We ran HSE06 hybrid DFT on a germanium vacancy close to the interface between SiO2 and Si0.75Ge0.25(110) strained to the Si lattice constant (2.8 Å into the Si0.75Ge0.25 from interface 1, site bonded to 4 Si) (remark: one site in one model; a metastable level; the defect moves or rebonds away from this site; a nearby site is lower; a lower state of another sort isn't counted; this method missed its lab check) and found that its ε(+2/+1) − E_VBM, Si0.75Ge0.25 is 0.02 eV, its E_CBM(Si0.75Ge0.25) − ε(+2/+1) is 0.87 eV, its (+2/+1) charge transition level above the a-SiO2 VBM is 3.84 eV and its Ec − E(+2/+1), amorphous SiO2 is 3.63 eV.